Simulation summary

formula  symmetry  case  theory  remark  quadrupole coupling eQVzz/h of ⁶⁹Ga [MHz]  net spin on the atom (in its Voronoi cell) [electrons]
monoclinic Ga₂O₃  -  Ge-C pair (Ge_Ga–C_O), charge 0, spin 1/2, on the Ga site with 4 O at a mean 1.84 Å and the O site with 3 Ga at a mean 1.87 Å, about C1 symmetry, nucleus: Ga with 3 O at 1.85 to 1.90 Å and 1 C at 1.89 Å, 1.89 Å from the atom with the most spin  r2SCAN on HSE06 geometries  -  -37.4  0.006
wurtzite GaN  P63mc  Fe on Ga's site next to interstitial N, charge +2, spin 2, about C1 symmetry, nucleus: Ga with 4 N at 1.93 to 1.97 Å, 3.19 Å from the atom with the most spin  r2SCAN on HSE06 geometries  may be spin-contaminated  7.94  0.009